Calculated properties

freestanding (001)-oriented monoclinic ZrO2 (P21/c) thin film with a thickness of 8 cation layers, with 2 H2O taken up on each face per 27 Å² cell
functional: LDA on r2SCAN+rVV10 geometries
remark: not checked against measurements; sensitive to the arrangement of H
magnitude of the vacuum potential step across the slab: 0.01 eV

gaseous Ir(MeCp)(chd), name: (1,3-cyclohexadiene)(methylcyclopentadienyl)iridium
functional: r2SCAN-D4//ωB97X-D3(BJ)
remark: not checked against measurements
ionisation energy (vertical): 7.00 eV
adiabatic IP: 6.53 eV

native oxide of molybdenum, modeled as amorphous MoO3 with 4.1 OH per nm², reaction HfCl4 → HfCl3* + Cl*, 1.46 nm² cell
functional: HSE06-D3(BJ)//r2SCAN+rVV10
remark: r2SCAN+rVV10 missed its lab check on barriers; from a constrained structure, not a true saddle; one patch of a glass that a learned potential made
barrier height measured from the adsorbed state: 0.58 eV
ΔE‡ relative to the separated reactants: -0.52 eV

Σ7 (21-30)[0001] symmetric tilt grain boundary in hcp Ti
functional: DFT (r2SCAN)
remark: r2SCAN puts another bulk phase lower; a lower structure may exist; may depend on the cell's size; the boundary is a wide layer
r_max of interstitial sites (site centre to nearest nucleus): 2.02 Å

180° domain wall on the (010) plane of Pca2_1 Zr0.821Ce0.179O2, with the tetragonal pattern reversed and the polar layers in register, which is locally Pbca, one random arrangement of 168 sites
functional: r2SCAN+rVV10
l_av(Zr), domain interior: 2.169 Å
l_av(Ce), domain interior: 2.302 Å
average length of the bonds formed by Zr at the domain boundary: 2.165 Å

gaseous [Zr(NMe2)4]2
functional: PBE0-D3(BJ)
shortest Zr-N distance, centre to ligand: 2.056 Å
upper end of the range of central Zr to ligand N distances: 2.433 Å
IAO partial charge of the central Zr atom: 1.39 e
atoms-in-molecules (AIM) charge of the central Zr atom: 2.42 e
distance between the two central atoms: 3.606 Å

free pair of neutral magnesium and rubidium atoms, lowest electronic state found, spin-unrestricted
functional: scalar-relativistic r2SCAN
N↑ − N↓ at 1.1 Å separation: 1
N↑ − N↓ at 1.2 Å separation: 1
N↑ − N↓ at 1.3 Å separation: 1
N↑ − N↓ at 1.4 Å separation: 1
N↑ − N↓ at 1.5 Å separation: 1
N↑ − N↓ at 1.6 Å separation: 1

the Σ25 (430)[001] symmetric tilt grain boundary in fcc Ag
functional: RPBE
remark: the same calculation in r2SCAN missed its lab check; may depend on the cell's size
grain-boundary energy, γ_GB: 0.338 J/m²

intermetallic TiAl3 in I4/mmm, Si incorporated on the Ti sublattice
functional: DFT (r2SCAN)
remark: not checked against measurements
defect formation energy of dissolved Si, chemical potentials fixed by bulk Si and bulk Ti: 3.24 eV

gaseous CoF(CO)3, name: tricarbonylfluorocobalt
functional: binary-encounter-Bethe (BEB) theory on Hartree-Fock orbitals with an ωB97M-V threshold
remark: not checked against measurements; Hartree-Fock's electronic state may differ from DFT's; a ground state's spin is unsure
total EI cross section (70 eV): 9.82 Å²
total EI cross section (100 eV): 10.5 Å²
total EI cross section (200 eV): 9.72 Å²
total EI cross section (500 eV): 6.51 Å²
total EI cross section (1000 eV): 4.18 Å²

amorphous In-Zn mixed oxide with a molar In-to-Zn ratio of 1:1, In atom (bonded to 5 O; 3.51 Å from the defect) at interstitial H (charge -1; as a hydroxyl; nearest metals Zn at 2.2 Å, Zn at 2.4 Å, In at 2.6 Å, In at 2.6 Å and In at 2.7 Å)
functional: HSE06 on r2SCAN geometries
remark: such values missed their lab check, which had only other elements; a learned potential made the glass; metals trap two of the electrons, and in HSE06 such forms are almost never as stable as charge +1; includes a lasting rearrangement of the glass
¹¹⁵In quadrupole coupling C_Q (eQV_zz/h): -62 MHz

4H-SiC, Ti in an interstitial position, 4H polytype, charge +3, spin 1/2, about Cs symmetry, nucleus: Ti with 6 C at 1.96 to 2.42 Å and 6 Si at 2.23 to 2.54 Å, part of the defect and with the most spin
functional: PBEsol on HSE06 geometries
remark: transition-metal guests' couplings missed their lab check; a mean over unlike nuclei or directions; much of the isotropic part may be the PAW potential's error; the orbital term is left out, and may be large
A_iso(⁴⁷Ti): 16.9 MHz

thermal ALD of Ru on Ru(0001) from Ru(CO)5, then O3, doses: 10 Pa for 2 s then 100 Pa for 10 s, with 5 s purges
functional: a mean-field microkinetic model on rev-vdW-DF2 (worse than guessing on published processes)
remark: this model missed its lab check; the model has no sink for the precursor's carbon, so any that stays limits growth; no sign that the precursor is stable; rests on which adsorbates are assumed to crowd each other; the precursor may go on decomposing, so the real window may end far lower; the film may be impure
high-temperature end of the ALD window for a scan from 50 to 400 °C: 75 °C

AlCl3 adsorbed on bare bixbyite-structured Y2O3(111), coverage 0.52 per nm², intact
functional: HSE06-D3//r2SCAN+rVV10
remark: not checked against measurements; counts from the monomer, though the vapour can be largely dimers; at best metastable, as a reacted form is lower in r2SCAN+rVV10
electronic adsorption energy ΔE_ads, exothermic negative: -4.34 eV

pseudomorphic platinum on a bare TaC (100) surface, 2 monolayers
functional: r2SCAN+rVV10
work function: 5.70 eV
nearest-neighbor distance from the first layer to substrate C: 1.99 Å
net Bader charge per atom of the first layer: -0.24 e
magnitude of the Hirshfeld spin moment per top-layer atom: 0.00 μ_B
surface d-band center vs. E_F, top layer: -1.67 eV

O-covered diamond(100) at 15.8 O atoms/nm², starting from the clean (2×1) symmetric-dimer surface, 1.01 nm² cell
functional: r2SCAN+rVV10
remark: a rebuilt layer, which a real surface needn't reach; from a provisional projection; r2SCAN+rVV10's magnetism here may be an artefact
mean ICOHP per O-C bond, added O with 1 C neighbors: -22.97 eV
mean O-C bond order (ICOBI) for added O bonded to 1 C: 1.96

bare CoSi2(111), ending in a Si-Co-Si trilayer, surface Si atom (bonded to 3 Co and 3 Si, and to Se of the adsorbate; level with the adsorbate-free surface's top heavy atom) beside reacted H2Se (split into HSe (on Co and Si) and H (on Co)), coverage 0.91 per nm²
functional: PBEsol ΔSCF on r2SCAN+rVV10 geometries
remark: its lab check passed, but had no case like this; other products may be lower
BE(Si 2p3/2) relative to the Fermi edge with single-line experimental calibration: 99.53 eV
Si 2p3/2 CLS relative to the substrate component: -0.05 eV

MoSi2-type Ti2Pd in I4/mmm
functional: r2SCAN + Boltzmann transport with electron-phonon scattering
remark: this method missed its lab check on Hall coefficients for a constant mean free path
295 K ordinary Hall coeff. (low field, B along a, − for electrons, + for holes): 1.22 ×10⁻¹⁰ m³/C
low-field ordinary Hall coefficient R_H at 295 K for B ∥ c: -1.22 ×10⁻¹⁰ m³/C
orientationally averaged weak-field ordinary Hall coefficient at 295 K: 0.404 ×10⁻¹⁰ m³/C
phonon-limited μ_H at 295 K (from directional averages): 2.7 cm² V⁻¹ s⁻¹

fluorinated (111) surface of cubic bixbyite In2O3, 3.4 F atoms/nm², reaction In(acac)* + 2 F* → In vacancy + InF2(acac)(g) at a top In atom (originally bonded to 3 O and 3 F), 1.78 nm² cell
functional: HSE06-D3(BJ)//r2SCAN+rVV10
remark: not checked against measurements; a state may be metastable
desorption energy of the etching product: 5.64 eV

gaseous Ti(OMe)2, name: dimethoxotitanium
functional: ωB97M-V//ωB97X-D3(BJ)
ground-state multiplicity: 3

yttrium aluminum silicide YAlSi in Cmcm, r2SCAN structure, axes a < c < b
functional: HSE06 + Boltzmann transport with a constant mean free path
remark: not checked against measurements
orbital contribution to the transverse MR ratio (3-axis avg., B·λ = 100 T·nm): 1.2 %
orbital contribution to the transverse MR ratio (3-axis avg., B·λ = 1000 T·nm): 38 %
orbital Δρ_∥/ρ_0 averaged over three axes at Bℓ = 100 T·nm: 0.44 %
orbital Δρ_∥/ρ_0 averaged over three axes at Bℓ = 1000 T·nm: 15 %

Si(CH3)3(OC(CH3)(CHC(CH3)(O))) adsorbed on Co(0001)
functional: rev-vdW-DF2
remark: this method missed its lab check
adsorbate binding energy (negative = attractive): -1.94 eV
ΔE_f [CH4(g)/H2O(g)/SiH4(g)/H2(g) reference]: 3.77 eV

ZnO (P63mc) with Nb on 2.08% of the Zn sites (8.8×10²⁰ cm⁻³), periodic array of neutral dopants, at the undoped r2SCAN lattice, site symmetry m, no spin-orbit coupling
functional: LAK on r2SCAN geometries
remark: the same calculation in HSE06 missed its lab check; another form is close in energy, and other methods may prefer it
optical bandgap increase with E_F raised rigidly in the undoped host bands to give the same electron count: 1.615 eV
m*_e,opt of the undoped host in the RBA at matched carrier density: 0.520 m_0
unscreened plasma energy of the undoped host in the rigid-band approximation at the same electron concentration: 2.16 eV

hexafluoroacetylacetone (enol) adsorbed on Si(111), with one H on each top Si atom, coverage 0.87 per nm², reacted: C5H3O2F6 (with H from the surface, on Si)
functional: rev-vdW-DF2//r2SCAN+rVV10
remark: not checked against measurements; other products may be lower
reactive adsorption energy E_ads vs. gas-phase adsorbate (more negative = stronger binding): -1.44 eV

aqueous [Bi(NH3)4(H2O)4]³⁺, distorted dodecahedral, singlet
functional: ωB97M-V/SMD//B3LYP-D4 with no outer waters
IAO charge on Bi: 1.67 e
mean charge on an ammine (NH3) ligand from intrinsic atomic orbital analysis: 0.25 e
average H2O ligand charge (IAO): 0.08 e
highest IAO charge on any H atom: 0.429 e

a 2-atom Pd cluster on bare AlN(10-10), lowest form found, unreacted with the surface
functional: DFT (PBEsol)
remark: the same calculation in r2SCAN+rVV10 missed its lab check
binding energy per atom relative to isolated adatoms (positive = bound): 0.21 eV
single-atom removal energy, referenced to an isolated adatom on the surface: 0.41 eV
energy per atom relative to the bulk metal: 1.18 eV
cohesive energy per atom of the adsorbed cluster, including its bonding to the surface, vs. free atoms (positive = bound): 3.27 eV

amorphous In-Zn oxide (In:Zn = 1:3), O atom (bonded to 2 In and 2 Zn; 2.95 Å from the defect) at interstitial H (charge -1; as a hydroxyl; nearest metals Zn at 2.2 Å, In at 2.4 Å, Zn at 2.5 Å, In at 2.6 Å and Zn at 2.6 Å)
functional: LAK on r2SCAN geometries
remark: such values missed their lab check; a learned potential made the glass; it may ionize in a larger cell; metals trap two of the electrons, and in HSE06 such forms are almost never as stable as charge +1; includes a lasting rearrangement of the glass
NQCC C_Q for ¹⁷O: 1.73 MHz

bare TiN(100), reaction [C2H3O2]* + Mo(PhEt)2 → [C2H3O2]Mo(PhEt)* + PhEt (Mo(PhEt)2 = bis(ethylbenzene)molybdenum) at a full inhibitor layer of acetic acid (bound by AcOH → C2H3O2* + ½ H2; 5.6 per nm²), less one molecule per cell,, 1.78 nm² cell, gas at 10 Pa
functional: transition-state theory on rev-vdW-DF2//r2SCAN+rVV10
remark: not checked against measurements; from a constrained structure, not a true saddle; with estimated vibrations
base-10 logarithm of the per-site net rate in s⁻¹ at 150 °C, assuming no competing reactions: -32.4
base-10 logarithm of the per-site net rate in s⁻¹ at 250 °C, assuming no competing reactions: -26.5
base-10 logarithm of the per-site net rate in s⁻¹ at 350 °C, assuming no competing reactions: -22.5

polar orthorhombic (Pca21) HfO2 with La on 12.5% of the cation sites and Nb on 12.5% of the cation sites, stress-free, one quasi-random Hf24La4Nb4O64 cell, uniform polarization reversal with the polar and spacer layers swapping roles
functional: r2SCAN+rVV10
remark: not checked against measurements
polarization reversal barrier: 25.4 meV per formula unit
ΔE(reversed − initial), same dopant site occupancy: -13.8 meV per formula unit
P_sp (half the switching charge along c): 49.5 μC/cm²

near-interfacial dangling bond on a C atom that replaces a top-layer Si and bonds to three other C atoms in SiO2-covered polar-face 4H-SiC (model 4), 0.9 Å into the 4H-SiC from interface 1, the Si face, (0001), of 4H-SiC against SiO2, total charge 0, reaction: C-H → bare C + H in a nearby bond
functional: DFT (r2SCAN)
remark: one path at one site in one model; the products have a lower arrangement; only H's modes are counted; the same calculation in HSE06 missed its lab check
zero-point vibrational energy (ZPVE) correction to the forward barrier height, with H: -0.116 eV
zero-point energy correction to the forward activation energy, with deuterium: -0.082 eV
zero-point energy correction to the reverse barrier for hydrogen: -0.049 eV
zero-point energy correction to the reverse barrier for deuterium: -0.035 eV
zero-point energy contribution to ΔE of reaction, with hydrogen: -0.067 eV
change in reaction energy due to zero-point energy, deuterated: -0.047 eV

an isolated pair of neutral H and Li atoms, lowest electronic state found, the interaction energy over the bare nuclei's repulsion
functional: scalar-relativistic r2SCAN
remark: not checked against measurements
screening function φ(1.2 Å): -0.0430

adatom of H on free-standing monolayer WS2 (2H) under 4% biaxial tension
functional: rev-vdW-DF2
remark: depends on the cell's size; the same atoms are lower as another defect; such values missed their lab check
acceptor level (0/-1) above E_v: 1.45 eV
acceptor level (0/-1) below E_c: -0.44 eV
(0/-1) charge transition level relative to the vacuum level: -4.29 eV